We ran MACE-MPA-0 (machine-learned potential) on LuYO3 (space group P21/m) and found that its atomic volume is 16.6 Å^3/atom. We ran DFT-PBEsol on Na5BiF8 (space group C2/m) (remark: doubtful: it relaxed to a cell whose proportions differ from the given one's by over 8%) and found that its direction-averaged hole mass m_h (harmonic mean) is 5.692 m_e, its isotropic shear modulus μ (Hill approximation) is 11.94 GPa, its Hill Young's modulus E_H is 31.98 GPa, its ν_VRH is 0.340 and its longitudinal sound speed in the polycrystalline material is 3.717 km/s. When rhombohedral AgBr3 (space group R-3m, #166) is calculated with PET-OMAD-S (machine-learned potential), the lowest Γ-point phonon frequency excluding acoustic modes (imaginary reported as negative) is 44.16 cm⁻¹. When tetragonal Ag2CaBaTe2F2 (space group P4mm, #99) is calculated with r²SCAN-L, the direction-averaged hole mass m_h (harmonic mean) is 0.548 m_e.